Computed values

monoclinic Ta3Dy2Ge4(110) slab (space group No. 14)
functional: r²SCAN
surface energy: 1.91 J m-2

rock-salt ZrC (space group Fm-3m), (100) surface
functional: r²SCAN
remark: on (100), C next to Zr, H to C
final-state energy for CH4 dissociation onto adjacent sites (r2SCAN): 0.81 eV

monoclinic Zr4N5(001) slab (space group No. 12)
functional: RPA, on RPBE's structures
RPA adsorption energy of CO: -0.49 eV

rutile TiO2 (space group P42/mnm), interstitial Fe
functional: r²SCAN, against HSE06's band edges
deepest defect level measured from the nearest band edge: 1.59 eV

LN-type SnZnO3
functional: HSE
theoretical minimum direct band gap: 3.21 eV
theoretical band-gap energy (incl. SOC): 3.20 eV
measured: band gap = 3.4 eV

rhombohedral Fe6YSm (space group No. 160)
functional: r²SCAN
compression modulus: 105 GPa

rhombohedral CuGdO2 (space group No. 166)
functional: r²SCAN+U
compression modulus: 121 GPa

monoclinic FeAs3O9(010) slab (space group No. 9)
functional: r²SCAN+U
workfunction: 7.83 eV

TiVB2 (space group Amm2)
functional: r²SCAN
ρ_calc: 5.14 g cm⁻³
formation energy ΔEcp relative to the most competing phases: 17 meV/atom
cohesive energy: 6.33 eV per atom
DOS(EF): 0.47 per eV per atom

Pd2SnAs (space group P21/c)
functional: r²SCAN+rVV10
enthalpy of formation: -0.43 eV per atom

orthorhombic GaCdON (space group No. 33)
functional: HSE
theoretical minimum direct band gap: 1.69 eV
theoretical band-gap energy (incl. SOC): 1.69 eV

cubic CuBC4N4 (space group No. 215)
functional: HSE
theoretical energy gap: 4.84 eV

rhombohedral Zr4InSe8 (space group No. 166)
functional: r²SCAN
surface energy for the energetically favored orientation and termination: 0.04 J m-2

orthorhombic Zn3Pd2Ba (space group No. 63), v_Ba^{×} center, Ba-rich
functional: r²SCAN+rVV10
ΔEf: 2.34 eV

monoclinic KRbCO3 (space group No. 14)
functional: HSE
theoretical energy gap: 5.47 eV

Heusler BiPd2Y
functional: r²SCAN
magnetization M: 0.00 Bohr magnetons per atom